[r²SCAN] Ag4Br5Li (I4/m, No. 87) (remark: doubtful): hole mass (harmonic mean over directions) = 0.830 m_e
[r²SCAN+D4] AgCsO2 (C2/c, No. 15): hole mass (harmonic mean over directions) = 2.740 m_e
[r²SCAN] I5In4Tl (Immm, No. 71) (remark: doubtful): hole mass (harmonic mean over directions) = 0.305 m_e
[GGA-PBEsol] AlGaNa2O4 (I-4, No. 82) (remark: doubtful): hole mass (harmonic mean over directions) = 2.881 m_e
[LDA+U] Cu3Se3TeV (R3m, No. 160): hole mass (harmonic mean over directions) = 0.450 m_e, shear modulus (Hill average) = 21.80 GPa, Young's modulus (Hill average) = 55.31 GPa, elastic constant C11 = 66.00 GPa, elastic constant C12 = 23.59 GPa
[GGA-PBEsol] SrCaCd4Se6 (C2) (remark: doubtful): hole mass (harmonic mean over directions) = 0.430 m_e
[DFT-LDA] Pt3S4O2 (R3): hole mass (harmonic mean over directions) = 0.981 m_e
[DFT-LDA] O6PdSr2Te (C2/m, No. 12): hole mass (harmonic mean over directions) = 2.980 m_e
[MS-PBEl] MgZn2CdTe4 (Pm): hole mass (harmonic mean over directions) = 0.251 m_e
[LAK] LaO2Rb (R-3m, No. 166): hole mass (harmonic mean over directions) = 1.265 m_e
[SCAN] AsGeNa (R3m, No. 160): hole mass (harmonic mean over directions) = 0.370 m_e
[r²SCAN] GaKSe2 (I-42d, No. 122): hole mass (harmonic mean over directions) = 0.617 m_e
[r²SCAN] AsGa2In2P2Sb (P2, No. 3) (remark: doubtful: the gap is so narrow that the bands may be inverted): hole mass (harmonic mean over directions) = 0.086 m_e
[optPBE-vdW] CdPb2S3 (Immm, No. 71): hole mass (harmonic mean over directions) = 0.285 m_e
[r²SCAN] HgMg3S6Zn2 (P3m1, No. 156): hole mass (harmonic mean over directions) = 0.572 m_e
[r²SCAN] N2OTi2 (I4/mmm, No. 139) (remark: doubtful): hole mass (harmonic mean over directions) = 0.538 m_e
[r²SCAN] Mg4N6NbTa (C2, No. 5): hole mass (harmonic mean over directions) = 0.639 m_e, highest zone-centre vibration of the computed cell = 807.4 cm⁻¹, energy of mixing from Mg2TaN3 and Mg2NbN3 in the C2/c structure = 0.159 meV/atom
[DFT-LDA] Al2BiNaO6 (R3, No. 146): hole mass (harmonic mean over directions) = 2.723 m_e
[TASK] Cd3MgSSe3 (R3m, No. 160): hole mass (harmonic mean over directions) = 0.473 m_e
[PBEsol+D3(BJ)] Bi2OTe2 (Cmc21) (remark: doubtful): hole mass (harmonic mean over directions) = 0.505 m_e
[rVV10] Br4ClI3Pb4 (Cm, No. 8): hole mass (harmonic mean over directions) = 1.104 m_e, highest zone-centre vibration of the computed cell = 148.0 cm⁻¹
[PBEsol+D3(BJ)-ATM] Ba2CaSrTe4 (Cmmm, No. 65): hole mass (harmonic mean over directions) = 0.323 m_e, shear modulus (Hill average) = 21.37 GPa, Young's modulus (Hill average) = 54.03 GPa, highest zone-centre vibration of the computed cell = 163.8 cm⁻¹, energy of mixing from Ba3CaTe4 and Sr3CaTe4 in the Cmmm structure = 29.66 meV/atom, Poisson's ratio (Hill average) = 0.264
[GGA-PBEsol] Ag2CuRbS2 (I4/mmm, No. 139) (remark: doubtful: the gap is so narrow that the bands may be inverted): hole mass (harmonic mean over directions) = 0.765 m_e
[GGA-PBEsol] O4SbY (P21/c, No. 14): hole mass (harmonic mean over directions) = 2.499 m_e, shear modulus (Hill average) = 76.15 GPa, Young's modulus (Hill average) = 197.2 GPa, Poisson's ratio (Hill average) = 0.294, longitudinal speed of sound in a polycrystal = 6.690 km/s